Task: estimate the revPBE0 result for Sn3Br2I4 in P-3m1.
Answer: calculated width of the largest electronic gap close to E$_F$ 2.984 eV and calculated E$_{LUMO}$ − E$_{HOMO}$ 2.984 eV

Task: estimate the optB88-vdW result for a V$_{In}^{×}$ center (next to 4 As) in tetragonal In$_5$GaP$_4$As$_2$ in P$\bar{4}$m2 (24-atom host supercell).
Answer: calculated width of the largest electronic gap close to E$_F$ 0.267 eV and calculated E$_{LUMO}$ − E$_{HOMO}$ 0.000 eV